| Compound | Space group | System | Method | Mean distance from P to its 4 nearest neighbours [Å] |
|---|---|---|---|---|
| MoAsP | Pmc2₁, #26 | (1+1) SL | r²SCAN | 2.445 |